Calculated properties

PBE0-D3(BJ) run on gas-phase reaction Hf(SiMe3)(OMe)3 → Hf(OMe)3 + SiMe3 finished: d_reactant(Hf-Si), leaving ligand = 2.746 Å, total Wiberg-Mayer bond index to the leaving ligand = 0.82, relaxed force constant of the breaking bond = 107 N/m, Q_Bader(L), L = leaving ligand, reactant geometry = -0.41 e, vertical electronic dissociation energy (unrelaxed fragments) = 272 kJ/mol
PBE0-D3(BJ) run on gas-phase reaction Hf(SiH3)(NMe2)3 → Hf(NMe2)3 + SiH3 finished: d_reactant(Hf-Si), leaving ligand = 2.749 Å, total Wiberg-Mayer bond index to the leaving ligand = 0.79, relaxed force constant of the breaking bond = 102 N/m, Q_Bader(L), L = leaving ligand, reactant geometry = -0.55 e, vertical electronic dissociation energy (unrelaxed fragments) = 314 kJ/mol